r2SCAN+rVV10 run on In3Sn (space group Pm-3m) finished: Drude plasma frequency for E ∥ a = 9.99 eV, plasma frequency ωp along b = 9.99 eV, c-axis plasma energy ħω_p = 9.99 eV, largest principal plasma frequency = 9.99 eV
DFT (r2SCAN) run on Mn₂Ni₈Ga₃Al₂Si (space group R3m, No. 160) finished: volume = 11.7 Å^3/atom
DFT (r2SCAN) run on Ba₂InTaS₆ (space group P2₁/c, No. 14) finished: formation energy = -1.57 eV atom⁻¹
hybrid DFT (HSE06) run on HfSe₂S (space group P2₁/m, No. 11), carriers: both finished: smallest HSE06 direct gap between the first and second conduction bands near the band edge (up to 5 eV) = 0.10 eV, minimum effective mass of holes over all directions at the HSE06 level = 0.54 m0, HSE06 hole effective mass along the heaviest direction = 8.07 m0, assured DOS mass md* for holes from HSE06 = 2.79 m0, valence band complexity factor Nv*K* from HSE06 = 3.2, assured valence-band Fermi surface complexity factor Nv*K* from HSE06 = 3.2
DFT (r2SCAN) run on CaRu₂O₆ (space group P3̄1m, No. 162) finished: volume = 12.7 Å^3/atom
r2SCAN+rVV10 run on Hg2CdZnTe4 (space group P-42m) finished: volume = 32.9 Å^3/atom
hybrid DFT (HSE06) run on ZnInNS (space group R3m, No. 160) finished: computed Eg = 0.85 eV
DFT-LDA run on BaCaN₄(112) surface (space group C2/m, No. 12) finished: workfunction = 2.40 eV